First-principles data

At the DFT-PBEsol level, rhombohedral Sc4CdCu2Zn in No. 166 shows a calculated energy gap of 0.00 eV. According to DFT-HSE06, trigonal Na2SrSe2 in No. 164 (-1% (11-20) biaxial strain) has a calculated Eg^dir of 3.364 eV, an energy difference ΔE with respect to the unstrained lattice of 1.344 meV atom⁻¹ and an average of the two in-plane principal stresses (tension taken as positive) of -0.662 GPa. According to DFT-r2SCAN, monoclinic Li3CrH6 in No. 12 has a magnetic moment per atom of 0.30 Bohr magnetons per atom. According to DFT-PBEsol, tetragonal Mg4NiSTe4 in No. 82 has a V/N of 29.1 Å^3/atom. At the DFT-r2SCAN level, monoclinic Rh2Au4In7Sn in No. 6 shows a calculated energy gap of 0.00 eV. At the WC level, orthorhombic Hf3NiP in No. 63 shows a DOS within ~0.2 eV of EF of 0.498 states/eV per atom. According to DFT-r2SCAN, trigonal HfZrSi2C4 in No. 156 (+1.5% (0001) biaxial strain) has a lattice strain perpendicular to the (0001) planes of -0.891 %. According to vdW-DF2, monoclinic TaTiVZrS8 in No. 10 has a calculated energy gap of 0.00 eV. According to DFT-r2SCAN, monoclinic BaBiO3 in C2/m (+5.4% shear strain between [010] and [100]) has a mean nearest-neighbor separation of 2.267 angstrom, a shortest Ba nearest-neighbour distance of 2.723 angstrom and a longest center-to-vertex distance in the Ba coordination polyhedron of 2.948 angstrom. According to TPSS, orthorhombic La2TaNbO8 in No. 30 (external pressure of 12 GPa) has a harmonic average of the effective mass of holes over crystal directions of 2.694 m₀. At the rigid-ion Morse (force field) level, BaSrZr2O6 in Imm2 (+1% uniaxial strain along [100]) shows an energy difference ΔE with respect to the unstrained lattice of 1.019 meV atom⁻¹ and a uniaxial stress (tension positive) of 2.248 GPa. At the DFT-PBEsol level, rhombohedral FeCo2Ni2 in No. 160 shows an E_form of 0.03 eV atom⁻¹. According to DFT-r2SCAN, trigonal HfZr2O6 in No. 164 has a unit-cell parameter a of 3.587 angstrom, a lattice constant c of 8.786 angstrom, a density ρ of 7.751 g/cm3 and a mean nearest-neighbor separation of 2.187 angstrom. According to DFT-PBEsol, orthorhombic MnNF in No. 31 (remark: doubtful: it relaxed to a cell whose proportions differ from the given one's by over 8%) has a V/N of 9.6 Å^3/atom. According to DFT (LDA), tetragonal ZrNbMn2Ge2 in No. 99 (with the lattice vectors of ZrNbV2Ge2) has a magnetic moment per atom of 0.70 Bohr magnetons per atom. At the HSE06+D3(BJ) level, tetragonal Sn4O4TeS3 in No. 107 shows a calculated energy gap of 0.00 eV. At the DFT-PBEsol level, Ge4Si5C3 in Pm (at 8 GPa) shows a V/N of 14.8 Å^3/atom. At the HSE12s level, orthorhombic BaIrO2 in No. 63 shows a V/N of 17.0 Å^3/atom. At the DFT-PBEsol level, rhombohedral Cs3MoO3Br3 in No. 146 shows a harmonic average of the effective mass of holes over crystal directions of 1.477 m₀. At the optB88-vdW level, HfRhGa in P-62m shows a V/N of 16.9 Å^3/atom. At the LDA (VWN) level, trigonal CuAuBiSn2 in No. 156 shows a DOS within ~0.2 eV of EF of 0.449 states/eV per atom. At the DFT-r2SCAN level, trigonal K3BiAs6Se12 in No. 147 (-1% [1-100] uniaxial strain) (remark: doubtful) shows a harmonic average of the effective mass of holes over crystal directions of 1.330 m₀. Experimentally, Kr (solid, Fm-3m) at ambient pressure has an electron mass of 0.5 m_e (from Wannier series of methyl iodide impurity, impurity absorption spectra). According to HSEsol, hexagonal Kr in No. 194 (external pressure of 8 GPa) has an electron band mass of 0.34 m₀. According to DFT-PBEsol, orthorhombic Al3Ga4N4As3 in No. 44 (with the lattice vectors of Al3Ga4N4P3) has a DOS within ~0.4 eV of EF of 0.110 states/eV per atom.